First-principles data

ordered ZnGa1.5Al0.5O4 in #166, +1.5% (0001) biaxial strain; HSE06@PBE; theoretical lowest direct bandgap 4.447 eV
BeSc3PS4 in #215; DFT (PBE); ΔHf -1.4 eV per atom
Ni-Al compound NiAl2 in #225; SevenNet-0 (machine-learned potential); bulk elastic modulus 127 GPa
ordered ZnS0.75Te0.25 in #8; DFT (PBE) (remark: without LO-TO splitting); highest optical phonon frequency at Γ 293 1/cm